{"compound": "Sc6MnSb2", "space_group": "P-62m", "system": "121Sb Mössbauer spectrum", "method": "DFT (r2SCAN)", "quadrupolar coupling constant at the Sb nucleus [mm/s]": -0.77, "EFG Vzz (Sb) [×10²¹ V/m²]": 1.77}
{"compound": "Cs₂OsCl₂F₄", "space_group": "Fmmm", "system": "189Os Mössbauer spectroscopy", "method": "r²SCAN+rVV10", "quadrupolar coupling constant at the Os nucleus [mm/s]": 23.17, "EFG Vzz (Os) [×10²¹ V/m²]": 32.5, "asymmetry parameter of the electric field gradient at Os": 0.00}